Compound, Symmetry, Method, net magnetic moment μ [Bohr magnetons per atom]
monoclinic Ca3N6TaY2, C2/m, r2SCAN meta-GGA, 0.03
tetragonal Sc2SnZn, P4/mmm, r2SCAN meta-GGA, 0.00